DFT results

Calculations on the gas-phase dissociation Ge(OH)(Me-amd)⁻ (rearranged) → Ge(Me-amd)⁻ (rearranged) + OH (Me-amd: N,N'-dimethylacetamidinato) with ωB97M-V//ωB97X-D3(BJ) (remark: not checked against measurements) yield a fragmentation energy at 0 K of 4.20 eV.
Calculations on the gas-phase dissociative electron attachment e⁻ + InHMeCl → InMeCl⁻ + H with ωB97M-V//ωB97X-D3(BJ) (remark: not checked against measurements) yield a thermodynamic threshold energy at 0 K of 0.82 eV.
Calculations on atomic I adsorbed on Si/Ti-terminated C54-TiSi2(131) (axes a < b < c) with detailed balance with unit sticking on optB88-vdW//rev-vdW-DF2 (remark: the same calculation in rev-vdW-DF2 missed its lab check on binding energies) yield a base-10 logarithm of the desorption rate constant in s⁻¹ at 200 °C of -20.1, a base-10 logarithm of the desorption rate constant in s⁻¹ at 300 °C of -14.2 and a base-10 logarithm of the desorption rate constant in s⁻¹ at 400 °C of -10.0.
Calculations on the etch step (*O)3SiF + HF(g) + H2O(g) → (*O)2SiF2 + *OH + H2O(g) (HF breaking the Si-O back bond, with H2O as the proton's relay) on amorphous SiO2 with 4.1 OH per nm² (at a site where one Si atom starts bonded to F at 1.58, O at 1.60, O at 1.61, O at 1.63 Å, 1.45 nm² cell) with RPBE//r2SCAN+rVV10 (remark: r2SCAN+rVV10 missed its lab check on barriers; one patch of a glass that a learned potential made; one site of one small amorphous model; the reference surface relaxed to a lower form; the surface is metastable, as it has a lower form) yield an intrinsic barrier from the adsorbed state of 0.96 eV, a ΔETS (relative to the separated reactants) of 0.53 eV and a reverse activation energy from the adsorbed products of 2.02 eV.